* beta-KP₂BiSe₆, Sn_{Bi} center, substitution level 1/4: RS-DDH computed widest gap near the Fermi level 1.754 eV, computed gap between filled and empty levels 0.932 eV, net spin moment of the cell 1 μB, largest spin moment on one atom 0.155 μB
* monoclinic CuInW₂O₈ in P2, Vac_{W}⁰ center (site 2 of 2), 24-site supercell: DFT (LDA) (remark: doubtful: the moment doesn't fit the electron count, so bands are partly filled on this k-mesh) computed widest gap near the Fermi level 2.028 eV, computed gap between filled and empty levels 0.000 eV
* orthorhombic ordered PbS₀.₁₂₅Se₀.₈₇₅ in Pmmm: LC-ωPBE computed widest gap near the Fermi level 5.454 eV, computed gap between filled and empty levels 5.454 eV
* PtSe₂, free-standing 2D crystal: hybrid DFT (HSE06) computed widest gap near the Fermi level 1.943 eV, computed gap between filled and empty levels 1.943 eV